Formula & Symmetry & System & Theory & Remark & Result \\
\hline
rubidium potassium cadmium phosphide Rb2K2CdP2 & R-3m & (11-20) surface, 8.7 Å film & DFT-HSE06 & - & average nearest-neighbor distance 2.893 Å; geometric slab thickness excluding atomic radii 6.114 Å; shortest interatomic distance 2.396 Å \\
L12 Co3Ti & - & (3 1 1) surface, 4.3 Å film & DFT-r2SCAN & doubtful & average nearest-neighbor distance 2.341 Å; geometric slab thickness excluding atomic radii 3.203 Å; shortest interatomic distance 2.278 Å \\
Pb3CdS4 & Imm2 & (100) surface, 10.1 Å film & DFT-HSE06 & - & average nearest-neighbor distance 2.592 Å; geometric slab thickness excluding atomic radii 8.437 Å; shortest interatomic distance 2.384 Å \\
TeO3 & C2/m & sheet, 3 layers & HSE06+D3 & - & average nearest-neighbor distance 1.931 Å; z_max − z_min of the atomic positions 11.95 Å; average layer spacing d_avg 4.902 Å \\
Se & Cmcm & (1 1 0) surface, 8.7 Å film & DFT-PBEsol & - & average nearest-neighbor distance 2.510 Å; geometric slab thickness excluding atomic radii 7.242 Å; shortest interatomic distance 2.474 Å \\
Ca4Ag2Ga intermetallic & R-3m & (10-11) surface, 13.1 Å film & DFT-r2SCAN & - & average nearest-neighbor distance 3.065 Å; geometric slab thickness excluding atomic radii 12.00 Å; shortest interatomic distance 2.984 Å \\
HfZrSn2S8 & I-4m2 & (100) surface, 12.5 Å film & DFT-HSE06 & - & average nearest-neighbor distance 2.436 Å; geometric slab thickness excluding atomic radii 11.67 Å; shortest interatomic distance 2.375 Å \\
Co2Pd2Ni5 intermetallic & C2/m & (1 0 0) surface, 20.5 Å film & DFT-PBEsol & - & average nearest-neighbor distance 2.434 Å; geometric slab thickness excluding atomic radii 19.69 Å; shortest interatomic distance 2.335 Å \\
AlGaAsSb & Pmm2 & (0 1 0) surface, 10.5 Å film & DFT-HSE06 & - & average nearest-neighbor distance 2.524 Å; geometric slab thickness excluding atomic radii 9.121 Å; shortest interatomic distance 2.425 Å \\
In6Sn7 & R-3m & (0001) surface, 10.1 Å film & DFT-PBEsol & - & average nearest-neighbor distance 3.087 Å; geometric slab thickness excluding atomic radii 9.641 Å; shortest interatomic distance 3.034 Å \\
AlIn2NP2 & Imm2 & (0 1 0) surface, 3.9 Å film & DFT-r2SCAN & - & average nearest-neighbor distance 2.211 Å; geometric slab thickness excluding atomic radii 4.200 Å; shortest interatomic distance 1.986 Å \\
terbium copper germanide TbCuGe & P63mc & (11-20) surface, 4.2 Å film & DFT-PBEsol & - & average nearest-neighbor distance 2.519 Å; geometric slab thickness excluding atomic radii 2.165 Å; shortest interatomic distance 2.431 Å \\
Hf6C5O & C2/m & (010) surface, 14.6 Å film & DFT-r2SCAN & - & average nearest-neighbor distance 2.224 Å; geometric slab thickness excluding atomic radii 12.95 Å; shortest interatomic distance 2.162 Å \\
Ag2CuAl2 intermetallic & R3m & (11-20) surface, 8.6 Å film & DFT-r2SCAN & - & average nearest-neighbor distance 2.591 Å; geometric slab thickness excluding atomic radii 7.254 Å; shortest interatomic distance 2.410 Å \\
SrAuP & I-4m2 & (100) surface, 4.3 Å film & DFT-r2SCAN & - & average nearest-neighbor distance 2.585 Å; geometric slab thickness excluding atomic radii 3.480 Å; shortest interatomic distance 2.272 Å \\
Hf5In3 intermetallic & P4/mmm & (1 1 0) surface, 4.3 Å film & DFT-r2SCAN & - & average nearest-neighbor distance 3.023 Å; geometric slab thickness excluding atomic radii 2.374 Å; shortest interatomic distance 2.949 Å \\